DFT-LDA predicts that the (100) face of ordered TiGe₀.₅Si₁.₅ [C2] (slab thickness = 8.4 Å) (remark: doubtful: it includes the strain energy of another functional's geometry) has a surface energy of 2.0 J/m².
DFT-LDA predicts that the (111) face of L12 PtNi₃ (slab thickness = 6.2 Å) has a work function of 5.5 eV.
DFT (PBEsol) gives an isolated sheet of Mo₃S₄Te₂ (remark: doubtful) an ionization potential of 4.9 eV.
r2SCAN meta-GGA predicts that a vanadium-for-Sn substitution in strontium stannate [R3̄] (1 of 6 replaced) has a theoretical widest gap near the Fermi level of 1.625 eV and a theoretical gap between filled and empty levels of 0.918 eV. Experimentally, undoped SrSnO3 (orthorhombic perovskite, Pnma) has a band gap of 4.27 eV (indirect).
DFT-LDA predicts that a (110)-oriented film of molybdenum (with a thickness of about 9 Å) has a work function of 4.9 eV.
r²SCAN+D3(BJ) gives the (100) face of ordered ZnS₀.₄Se₀.₄Te₀.₂ [Imm2] (slab thickness = 8.0 Å) (remark: doubtful: it includes the strain energy of another functional's geometry) a surface energy of 0.5 J/m².
PBE+D3(BJ) gives a sheet of ZrSnS2Se2 [Pm] (1 layer) a mean distance to the nearest neighbour of 2.593 Å, a height between the outermost atoms of 3.230 Å, a lattice constant a of 3.689 Å and a lattice constant b of 6.535 Å.
MACE-MPA-0 (machine-learned potential) predicts that the (11-20) surface of HfTaC2 [R-3m] (8.0 Å film) has a surface energy of 3.0 J/m².
DFT (PBE) gives the (112̄0) face of ordered Sr₀.₅Ca₀.₅O [P6̄m2] (slab thickness = 8.5 Å) (remark: doubtful: it includes the strain energy of another functional's geometry) a surface energy of 1.1 J/m².
DFT (PBE) gives the (10-10) surface of LiAuF6 [R-3] (4.3 Å film) (remark: doubtful: it includes the strain energy of another functional's geometry) a surface energy of 0.5 J/m².
DFT (PBEsol) gives the (001) face of BaHgPb [C2/m] (slab thickness = 12.2 Å) a mean distance to the nearest neighbour of 3.175 Å, a distance between the film's outermost nuclei of 9.721 Å and a shortest distance between two atoms of 2.949 Å.
DFT (PBE) gives the (11-20) surface of GaAlO3 [R-3] (9.9 Å film) an ionization potential of 7.0 eV.